DFT results

With r2SCAN, we obtain for Nb2VMo8 (P1) an average atomic basin volume of niobium from Bader analysis of 14.8 Å3, an average atomic basin volume of vanadium from Bader analysis of 11.6 Å3 and an average atomic basin volume of molybdenum from Bader analysis of 16.6 Å3.
Calculations on FeH2C8O8F12 (P-1, no. 2) with r2SCAN+U+rVV10 yield a mean local plus induced spin moment per Fe atom of 4 μB.